Calculated properties

With DFT (r2SCAN), we obtain for Pt4Y3Si2 (space group No. 12) a permittivity at 633 nm (ε1) of -4.4 and a permittivity at 633 nm (ε2) of 12.

With DFT (r2SCAN), we obtain for Ga6Ru5 (space group No. 71) a mean Bader charge (Ru) of -0.61 e and a mean Bader charge (Ga) of 0.51 e.

With DFT (r2SCAN), we obtain for antiperovskite ZnCo3N a site moments (Co) of 1.18 μB, a site moments (Zn) of -0.07 μB and a site moments (N) of 0.12 μB.

With r2SCAN + spin-orbit coupling, we obtain for Na2UF8 (space group I4/mmm) a r2SCAN gap with the coupling of 3.03 eV.

With r2SCAN+rVV10 shifted to the HSE06 gap, we obtain for HfTh2Sr3P6 (space group No. 12) a refractive index at long wavelengths of 3.49, an electronic permittivity of 12.2, a refractive index at 589 nm of 3.58, a birefringence at long wavelengths of 0.328, a birefringence at 589 nm of 0.568 and an onset of direct absorption at 1 per μm of 1.04 eV.

Calculations on RbSr4B3O9 (space group No. 40) with DFT (r2SCAN) yield a distance to the next valence band of 0.00 eV.

Calculations on CeCaLiCl6 (space group No. 163) with r2SCAN+U yield a magnetisation of 0.049 T.

Calculations on CH8BeF4LiNO (space group P21/c) with r2SCAN+rVV10 yield an electron mass within layers of 0.80 m_e, an electron density of states mass of 1.1 m_e, an effective density of conduction states at 300 K of 2.9e+19 per cm³, a distance to the next conduction band of 0.37 eV, a hole mass of 25 m_e and a hole mass within layers of 17 m_e.